| Formula | Case | Theory | Remark | Monolayer thickness (from the uncoated surface's top atom to the molecules', not counting H) [Å] |
|---|---|---|---|---|
| uncoated GaN(10-10) substrate | ordered monolayer of the thiol C8H18S (R-SH → RS* + H*, R = octyl, H* on a surface anion), packing density 4.06 molecules/nm², 2 per supercell | rev-vdW-DF2 | this kind of calculation missed its lab check | 9.2 |